Simulation summary

Formula & Case & Functional & Remark & Entropy change of the reaction at 298 K and 1 bar [J/(mol K)] & Reaction zero-point energy change ΔE$_{ZPE}$ [kJ/mol] \\
\hline
gas-phase reaction SiCl3(CH2CH2CH3) + cyclo[OSiH2OSiH2OSiH2OSiH2] → SiCl2(CH2CH2CH3)(OSiH2OSiH2OSiH2OSiH2Cl) & second reactant: a molecular model of a siloxane ring of four Si; surface modeled: silica & ωB97X-D3(BJ) & - & -178.9 & 4.0 \\
gas-phase reaction Si(CH3)3(OCH3) + Si(O)(OSiH3)2 → Si(CH3)3(OSi(OCH3)(OSiH3)2) & second reactant: a molecular model of a silanone, which is an Si=O; surface modeled: silica & ωB97X-D3(BJ) & - & -174.8 & 7.2 \\
gas-phase reaction WF6 + C6H5OH → W(OC6H5)F5 + HF & second reactant: a molecular model of a phenolic hydroxyl; surface modeled: an oxidised carbon mask, or a resist & ωB97X-D3(BJ) & - & -11.8 & -7.4 \\
the gas-phase ligand exchange AlF3 + SiH2I2 → AlF2I + SiH2FI & - & ωB97X-D3(BJ) & - & 17.1 & 1.0 \\
vapor-phase conversion of AlH(CH$_3$)$_2$ and NH$_2$ into AlH(CH$_2$)(CH$_3$) and NH$_3$ by an abstraction mechanism & - & ωB97X-D3(BJ) & - & -5.4 & 7.9 \\
the gas-phase oxidative addition Ru(C2H5)Cp(CO) + Si2H6 → Ru(C2H5)(SiH3)2Cp(CO) & - & ωB97X-D3(BJ) & the bond is only partly broken in the product & -182.8 & 17.8 \\
gas-phase reaction Al(CH3)3 + SiH(NH2)3 → AlH(CH3)2 + Si(CH3)(NH2)3 & second reactant: a molecular model of a hydride on nitride; surface modeled: silicon nitride & ωB97X-D3(BJ) & the pair has a much lower bound form, so the molecule may stay on the site instead & 1.2 & -1.4 \\
the gas-phase abstraction Pt(CH3)2(cod) + Cl → Pt(cyclo[CH2CH2CHCHCH2CHCHCH])(CH3)2 + HCl & cod: 1,5-cyclooctadiene & ωB97X-D3(BJ) & - & 37.6 & -19.3 \\